| compound | space group | case | theory | remark | principal ¹⁷⁷Hf hyperfine value (smallest in size) [MHz] | principal ¹⁷⁷Hf hyperfine value (middle in size) [MHz] | principal ¹⁷⁷Hf hyperfine value (largest in size) [MHz] |
|---|---|---|---|---|---|---|---|
| monoclinic HfO2 | P2_1/c | point defect Ni_Hf, charge -2, spin 1, about C1 symmetry, nucleus: Hf with 7 O at 1.97 to 2.28 Å, 3.78 Å from the atom with the most spin | hybrid DFT (HSE06) | hardly checked against measurements for such a metal; the isotropic part lacks core polarization | 5.71 | 5.98 | 6.85 |